Calculated properties

amorphous GeSe, reaction Ge-Se + HF → Ge-F + H-Se of one molecule with one Ge-Se bond, mean over 3 typical bonds by r²SCAN+rVV10 (remark: this method missed its lab check on reaction energies; a learned potential made the glass; many such bonds gave no path; at some sites the attacked bond doesn't fully break) → reaction energy (from the free gas and the empty glass, negative if favourable) 0.57 eV
H transfer from adsorbed EtCpH to the Ir(100) surface to form adsorbed EtCp, EtCpH: 1-ethylcyclopentadiene by r²SCAN+rVV10//rev-vdW-DF2 (remark: not checked against measurements) → reaction energy (each species adsorbed separately) -0.84 eV
CH3CNHCH2* → CH3CNHCH* + H* on Co/Si-terminated CoSi2(110) by rev-vdW-DF2 (remark: not checked against measurements) → reaction energy (each species adsorbed separately) 0.19 eV
hydroxylated w-ZnO(0001) with 5.6 bridging OH nm⁻², reaction O-ZnCl* + H2O → O-Zn(OH)* + HCl (co-reactant's ligand exchange; following O-H* + ZnCl2 → O-ZnCl* + HCl; the grafted Zn is bonded to one O and one OH of the surface), 1.08 nm² surface cell by r²SCAN+rVV10 (remark: not checked against measurements; the polar slab has an unscreened field; the reference surface relaxed to a lower form; the surface rearranged as it relaxed) → reaction energy (from the separated reactants to the separated products, at the best site found) 0.86 eV
chlorinated m-HfO2(-111) with 9.2 Cl/nm², ligand transfer Cl* + HI → I* + HCl, which hands I to a top Hf atom (originally bonded to 4 O and 3 Cl), surface unit cell of 1.31 nm² by r²SCAN+rVV10 (remark: not checked against measurements; a far lower form of the product probably exists; includes the strain of a crowded layer; the product has a lower form) → reaction energy (from the separated reactants to the separated products) 1.69 eV, desorption energy of the gaseous product 0.70 eV
clean Cu(111), reaction AlMe2* → AlMe* + Me* (further dissociation; following AlMe3 → AlMe2* + Me*; the grafted Al is bonded to three Cu of the surface), surface cell area 0.88 nm² by r²SCAN+rVV10 (remark: not checked against measurements) → reaction energy 0.17 eV
Si(001)-(2×1):H at an in-plane strain of −1.5%, reaction H* + H* → H2(g) (recombinative desorption; both atoms leave one Si atom) with both atoms from the first of two neighbouring top atoms that aren't dimerised (SiH-H and SiH-H), surface cell area 2.29 nm² by RPBE//r²SCAN+rVV10 (remark: not checked against measurements) → reaction energy (to the adsorbed products, before desorption) 1.75 eV
Ru(10-10) with 4.4×10¹⁴ cm⁻² F adsorbed on the terrace, etch step *RuO3 + *F → RuO3F(g) (the Ru is an adatom, and takes F from the terrace), surface unit cell of 0.92 nm² by r²SCAN+rVV10 (remark: not checked against measurements; its electronic state is in doubt; r2SCAN+rVV10's magnetism here may be an artefact) → reaction energy (to the adsorbed products, before desorption) -0.27 eV
dissociation step *Hf(NH)F4 → *HfF4 + *NH on the (100) facet of HfN terminated by both Hf and N by optB88-vdW//rev-vdW-DF2 (remark: this method puts whole depositions too far uphill) → reaction energy (each species adsorbed separately) 1.92 eV
CH3OH* → CH2OH* + H* on Mo(321) precovered with 2.7 CH2CHCH2/nm², 1.11 nm² surface supercell by r²SCAN+rVV10//rev-vdW-DF2 (remark: not checked against measurements) → reaction energy (each species adsorbed separately) -0.60 eV
SiH4* → SiH3* + H* on Br-precovered, Si-terminated tetragonal MoSi2(112) (6.5 Br/nm²), 1.24 nm² surface supercell by r²SCAN+rVV10//rev-vdW-DF2 (remark: not checked against measurements; the surface itself rearranges; the layer rearranges into a higher form than its reference, and a lower one may exist; the layer has a lower arrangement that the search missed) → reaction energy (each species adsorbed separately) -0.09 eV
α-AlF3(01-12) with one added AlF3 unit, ligand transfer F* + Si(CH3)3(NMe2) → NMe2* + SiF(CH3)3, which hands NMe2 to the added Al atom (originally bonded to 5 F), 1.92 nm² cell by rev-vdW-DF2//r²SCAN+rVV10 (remark: not checked against measurements; the product has a lower form) → reaction energy (from the separated reactants to the separated products) 0.78 eV, desorption energy of the gaseous product 1.47 eV
5-coordinated surface site of GaF3 (01-12), ligand transfer F* + SiCl2(CH3)2 → Cl* + SiFCl(CH3)2, which hands Cl to a top Ga atom (originally bonded to 5 F), surface unit cell of 2.01 nm² by rev-vdW-DF2//r²SCAN+rVV10 (remark: not checked against measurements; the ligand ends on another atom) → reaction energy (from the most strongly bound state found to the separated products) 1.11 eV
α-quartz SiO2(0001) with a geminal silanol density of 9.7 nm⁻², etch step (*O)SiF3 + CH2F2(g) → *OCH2F + SiF4(g) (CH2F2 breaking the last Si-O back bond; once the site has reacted with 1 HF), 1.44 nm² supercell by HSE06-D3(BJ)//r²SCAN+rVV10 (remark: not checked against measurements) → reaction energy (from the separated reactants to the separated products) 0.16 eV
reaction Hf(cyclo[C(CH2)CHCHCHCH])(MeCp)* → Hf(MeCp)* + cyclo[C(CH2)CHCHCHCH]* on Si-terminated HfSi(210) (axes b < c < a) by RPBE//rev-vdW-DF2 (remark: this method puts whole depositions too far uphill; an adsorbate's ring lies on the surface, and has nearly left its metal) → reaction energy (each species adsorbed separately) 0.09 eV
fragmentation of surface-bound Mo(NH3)(PF3)2 into surface-bound Mo(PF3)2 and NH3 on the (001) face of beta-Mo2N terminated by molybdenum and nitrogen by rev-vdW-DF2 (remark: this method puts whole depositions too far uphill; the program warned about an electronic state) → reaction energy (each species adsorbed separately) -0.20 eV
the reaction Al(CH2CHCH2)Cl2* → Al(CH2CHCH2)Cl* + Cl* on Al-terminated NiAl(100) by rev-vdW-DF2 (remark: this method puts whole depositions too far uphill) → reaction energy (each species adsorbed separately) -0.16 eV
β-ZrF4(100) + 1 ZrF4 unit, ligand transfer F* + AlCl(CH3)2 → CH3* + AlFCl(CH3), which hands CH3 to the added Zr atom (originally bonded to 6 F), surface unit cell of 1.54 nm² by rev-vdW-DF2//r²SCAN+rVV10 (remark: not checked against measurements; a surface atom is also pulled from its site; the product has a lower form) → reaction energy (from the separated reactants to the separated products) 1.13 eV, desorption energy of the gaseous product 2.28 eV
loss of a C atom from CCO* to the Al/Ru-terminated RuAl(110) surface, leaving CO* + C* by optB88-vdW//rev-vdW-DF2 (remark: not checked against measurements) → reaction energy (each species adsorbed separately) -1.08 eV
β-Si3N4(0001) with 6.0 NH2 and 6.0 NH per nm², etch step (*N)2(*NH)Ti(NH2) + HF(g) → (*N)2(*NH)TiF + NH3(g) (HF replacing NH2; Ti in place of the reacting Si atom), 1.50 nm² cell by HSE06-D3(BJ)//r²SCAN+rVV10 with a CCSD(T) cluster correction (remark: not checked against measurements) → reaction energy (from the separated reactants to the separated products) -1.22 eV, reaction energy (from the separated reactants to the adsorbed products, before desorption) -1.44 eV, desorption energy of the gaseous product 0.22 eV
ring-opening step cyclo[C(O)CHCHCHCHCH]* -> CHCHCHCHCHCO* on the Rh(100) surface by optB88-vdW//rev-vdW-DF2 (remark: not checked against measurements) → reaction energy (each species adsorbed separately) 0.35 eV
reaction Al(N(CH3)2)(hfac)* → Al(hfac)* + N(CH3)2* on Al/Cu-terminated θ-CuAl2(101), hfac: hexafluoroacetylacetonate by r²SCAN+rVV10//rev-vdW-DF2 (remark: this method puts whole depositions too far uphill) → reaction energy (each species adsorbed separately) 0.52 eV
HfSiO4 (amorphous), reaction Si-O + HCl → Si-Cl + H-O of one molecule with one Si-O bond, mean value for 3 representative bonds by rev-vdW-DF2 on r²SCAN+rVV10 geometries (remark: the same calculation in r2SCAN+rVV10 missed its lab check on reaction energies; a learned potential made the glass; the search is unsure in glasses with a metal; many such bonds gave no path; at some sites the attacked bond doesn't fully break) → reaction energy (from the free gas and the empty glass, negative if favourable) 1.21 eV
ZrO2 (amorphous), reaction Zr-O + H2S → Zr-SH + H-O of one molecule with one Zr-O bond, mean value for 3 representative bonds by PBE0-D3(BJ) on r²SCAN+rVV10 geometries (remark: the same calculation in r2SCAN+rVV10 missed its lab check on reaction energies; a learned potential made the glass; the search is unsure in glasses with a metal; many such bonds gave no path; at some sites the attacked bond doesn't fully break) → reaction energy (from the free gas and the empty glass, negative if favourable) 1.16 eV